{"formula": "tetragonal Na3PS4", "sg": "P-421c", "xc": "HSE", "remark": "the highest of several in any direction", "LO phonon at Γ [cm⁻¹]": 579}
{"formula": "GaAs (gallium arsenide)", "xc": "r²SCAN", "formation energy [eV per atom]": -0.5, "observed": "formation enthalpy = -17.7 kcal/mol, or -0.384 eV/atom (298 K)"}